Simulation summary

Calculations on a Pt substitutional on Ge in A15 Cr$_{3}$Ge (1/8 substitution) with r²SCAN+SOC yield a density of states within about 0.4 eV of the Fermi energy of 0.751 states/eV per atom.
With r²SCAN, we obtain for a neutral missing As atom in rhombohedral K$_{3}$Au$_{3}$As$_{2}$ [R$\bar{3}$m] (32 atoms/cell) an average outward displacement of the defect's nearest neighbors of 0.094 Å and a maximum host-atom displacement of 0.400 Å.
With r²SCAN, we obtain for an Al substitutional on Ge in hexagonal Cr$_{4}$InGeC$_{2}$ [P$\bar{6}$m2] (1/4 substitution) (remark: doubtful) a density of states within about 0.4 eV of the Fermi energy of 0.514 states/eV per atom, a DOS spin polarization near E$_{F}$ of 16.16 % and a maximum local spin moment of 2.032 μB.
Calculations on orthorhombic Pd$_{3}$Au$_{2}$Al [Cmmm] with PBEsol yield a density of states within about 0.4 eV of the Fermi energy of 0.303 states/eV per atom.
Calculations on Mn3B2O6 [Pnnm] with PBEsol (remark: not the ground state) yield a maximum local spin moment of 4.307 μB.
Calculations on a neutral missing Te atom (site 1 of 2) in monoclinic ordered MoS$_{0.5}$Se$_{0.5}$Te [Pm] (36-atom cell, chemical potentials of the pure elements) with LDA (remark: doubtful: it includes the strain energy of another functional's geometry) yield a formation enthalpy of 2.7 eV.
Calculations on a Sr substitutional on Ca (20-fold site) in rhombohedral Ca$_{3}$PtNi$_{8}$ [R$\bar{3}$m] (1/9 substitution) with r²SCAN yield an energy of substitution of 0.6 eV.
With PBEsol, we obtain for a two-dimensional (2D) nanosheet of SnSeS an E$_{vac}$ − E$_{CBM}$ of 5.3 eV.